Simulation summary

TiTaRu2 in Fm-3m by PBEsol (remark: doubtful) => mean density of states in a window of roughly ±0.2 eV centred on EF 0.827 states/eV per atom
Ru4Co3Ni in P4/mmm by PBE => mean density of states in a window of roughly ±0.2 eV centred on EF 1.634 states/eV per atom, spin polarization near the Fermi level -32.18 %, maximum local spin moment 1.569 μ_B
ZrTi3Si4 in Pm, under 8 GPa pressure by PBE => mean density of states in a window of roughly ±0.2 eV centred on EF 0.294 states/eV per atom
PdNiGe in P4/nmm, (001) in-plane biaxial strain of +1.5% by PW91 => mean density of states in a window of roughly ±0.2 eV centred on EF 0.175 states/eV per atom
TaSnSe4 in P-3m1 by PBE => mean density of states in a window of roughly ±0.2 eV centred on EF 0.341 states/eV per atom
VSnS4 in C2/m, +1.6% uniaxial strain along [001] by PBE+D3(BJ) => mean density of states in a window of roughly ±0.2 eV centred on EF 0.452 states/eV per atom, spin polarization near the Fermi level 52.41 %, maximum local spin moment 0.740 μ_B, strain energy 1.762 meV atom⁻¹, uniaxial normal stress (compression negative) 1.901 GPa
Ta3W2Pt5 in P4/mmm, (001) in-plane biaxial strain of -0.75% by TPSS => mean density of states in a window of roughly ±0.2 eV centred on EF 0.691 states/eV per atom
TaGe in F-43m by r²SCAN => mean density of states in a window of roughly ±0.2 eV centred on EF 0.700 states/eV per atom, mean magnitude of the group velocity on the Fermi surface 4.253 10⁵ m/s
hcp rhodium in P63/mmc, under 4.5 GPa pressure by LDA => mean density of states in a window of roughly ±0.2 eV centred on EF 1.639 states/eV per atom, mean magnitude of the group velocity on the Fermi surface 3.857 10⁵ m/s
Au2Cu2In3Sn in Pmm2 by optB88-vdW => mean density of states in a window of roughly ±0.2 eV centred on EF 0.332 states/eV per atom
Ir2PtNiGe4 in Pm by PBEsol => mean density of states in a window of roughly ±0.2 eV centred on EF 0.218 states/eV per atom
Ni in Fm-3m by revPBE => mean density of states in a window of roughly ±0.2 eV centred on EF 1.586 states/eV per atom, mean magnitude of the group velocity on the Fermi surface 2.940 10⁵ m/s, spin polarization near the Fermi level -78.66 %, maximum local spin moment 0.653 μ_B; vs experimental value: ordered moment = 0.6 μB (fcc, for Ni, 0 K, neutron diffraction)